PBE0-D3(BJ) on r2SCAN+rVV10 geometries gives the reaction Si-O + HF → Si-F + H-O of one molecule with one Si-O bond in Hf2Si2O5N2 (amorphous) (at one 1.59 Å bond picked as typical, with the attacked Si bonded to 2 O and 2 N, and the leaving O to 1 Si and 1 Hf at an angle of 171° to the bond) (remark: barely checked against measurements; a learned potential made the glass; other bonds change too; probably about 0.2 eV too low, to judge by coupled cluster on molecules; the search is unsure in glasses with a metal; includes the molecule's move from another atom, where it may react more easily; the attacked bond doesn't fully break) an activation barrier ΔE‡ referenced to the molecule's most stable precursor state at the bond of 1.41 eV.

rev-vdW-DF2 predicts that Pt(CO) on the Si-terminated PtSi(011) surface (axes b < a < c) (remark: this method missed its lab check) has an energy of formation from Pt(s), CH4(g), H2O(g) and H2(g) of 1.19 eV.

ωB97M-V//r2SCAN+rVV10 predicts that an inhibitor layer of acetylacetone (enol) (bound by Hacac + OH* → C5H7O2* + H2O) on amorphous Ta2O5 surface with an OH density of 4.7 nm⁻² (1.27 nm² cell) (remark: r2SCAN+rVV10 missed its lab check on layers' densities and losses; one patch of a glass that a learned potential made; the slab has a lower form) has a number of molecules per unit area at saturation (until sites run out or further molecules gain over 1.0 eV less than the first) of 3.1 molecules per nm².

HSE06 on r2SCAN geometries gives a Zn atom (bonded to 4 O; 2.82 Å from the defect) at interstitial H (charge -1; as H on metal; nearest metals Ga at 1.6 Å, In at 2.7 Å, Zn at 2.8 Å, In at 3.1 Å and Ga at 3.5 Å) in amorphous In-Ga-Zn oxide (In:Ga:Zn = 2:2:1) (remark: such values missed their lab check; a learned potential made the glass; usually not the lowest form at this charge; includes a lasting rearrangement of the glass) a nuclear quadrupole coupling constant C_Q of ⁶⁷Zn of 16.7 MHz.

PBEsol ΔSCF on HSE06 geometries gives a Si atom (bonded to 3 O at 1.63 to 1.65 Å; 1.4 Å from the defect's centre; 3.6 Å into the amorphous SiO2 from the interface at the Ga face (0001) of GaN) at an O vacancy (charge 0; 3.6 Å into the amorphous SiO2 from the interface at the Ga face (0001) of GaN) in a stack of SiO2 on polar-face GaN (remark: atoms' shifts narrowly missed their lab check; one small model of the interface; the frozen core made Si's shifts 12% too large in test molecules) an EB − ⟨EB⟩ for Si 2p (average taken inside the amorphous SiO2 without the defect) of -0.82 eV, a ΔE_init(Si 2p) relative to the mean binding energy inside defect-free a-SiO2 of -0.03 eV and a final-state term in ΔEB(Si 2p), taking the interior mean of the defect-free amorphous SiO2 as zero of -0.79 eV.

RPBE//r2SCAN+rVV10 gives the reaction H* + H* → H2(g) (recombinative desorption) at an adatom and the nearest rest atom (Ge-H and Ge-H) on Ge(111)-2×2 with adatoms, otherwise clean (1.66 nm² cell) (remark: r2SCAN+rVV10 missed its lab check on barriers; other bonds change too) a forward activation energy of 1.21 eV and an activation energy of the reverse reaction starting from the adsorbed products of 1.05 eV.

DFT (r2SCAN) predicts that an O atom (bonded to 3 In and 1 Ga; 3.15 Å from the defect) at an O vacancy holding one H (charge +1; as H on metal; the missing O was bonded to 2 Ga and 1 Zn; nearest metals Ga at 1.9 Å, Zn at 1.9 Å, Ga at 2.4 Å, Ga at 2.4 Å and Ga at 3.4 Å) in amorphous InGaZnO_x (In/Ga/Zn molar ratio 2/1/1) (remark: not checked against measurements; a learned potential made the glass; without the cell's charged background, about 0.2 eV higher per unit of positive charge; with the core hole its sign may differ) has an initial-state ΔBE(O 1s) vs. the O mean in the defect-free film of 0.49 eV and an initial-state O 1s core-level shift (CLS) from the same atom's binding energy in the pristine structure of 0.06 eV.

DFT (r2SCAN) predicts that indium-doped wurtzite GaN (8.33% of cation sites) ((0001) film at -3% biaxial strain, one quasi-random Ga44In4N48 cell, single domain) (remark: not checked against measurements) has a piezoelectric tensor element e33 of 0.46 C/m2, a piezoelectric tensor element e31 of -0.72 C/m2, a piezoelectric tensor element e15 of -0.46 C/m2 and a thin-film piezoelectric stress constant e31,f (clamped) of -0.84 C/m2.

DFT (r2SCAN) predicts that O interstitial in amorphous InGaZnO4 (cooling rate 3 K/ps) (at a site where it rests at charge 0 as a peroxide ion, with O bonded to Ga at 2.02 Å, In at 2.22 Å, and O bonded to In at 2.16 Å, In at 2.24 Å) (remark: a learned potential made the glass; not checked against measurements, and a related check on crystals missed; a single hole may be bound too weakly; one site in one model) has a (0/1-) level's depth below the conduction band minimum of 0.78 eV, a (1-/2-) level's depth below the conduction band minimum of 0.98 eV, an acceptor ionization energy (0/1-) of 0.78 eV and a (1-/2-) level relative to the valence band maximum of 0.58 eV.

RPBE predicts that a regular Hf-O bond near the interface of HfO2 on Si(001) (1.7 Å into the amorphous HfO2 from interface 1, the upper (001) face of Si against HfO2, total charge 0, reaction: among the atoms of Hf-O + H2, a step that breaks Si-O and H-H and forms Si-H, O-Hf and O-H) (remark: one path at one site in one model; a more direct path may be much lower; an end point may not be fully relaxed; more than one step, with one saddle converged; the path dips below its start; not checked against measurements) has a forward reaction barrier of 2.18 eV.

DD-PBE0 on HSE06 geometries predicts that a N dopant on an O site adjacent to an O monovacancy in hafnon (hafnium orthosilicate) (charge 0, spin 1/2, about Cs symmetry, nucleus: Hf with 6 O at 2.05 to 2.26 Å and 1 N at 2.11 Å, 3.05 Å from the atom with the most spin) (remark: this charge is never the stable one) has a net spin within the atom's Voronoi cell of 0.034 electrons.

RPBE//rev-vdW-DF2 predicts that the reaction chd* → cyclo[CH2CHCHCHCHCH]* + H* on Mo/N-terminated β-Mo2N(001) (chd: 1,3-cyclohexadiene) has an activation energy (Ea) relative to the adsorbed reactant state of 0.76 eV and an apparent activation barrier, referenced to the gas-phase reactant of -0.29 eV.